Computed values

Sn5Si (P-1) was studied in r2SCAN, where its heat of formation equals 0.04 eV/atom.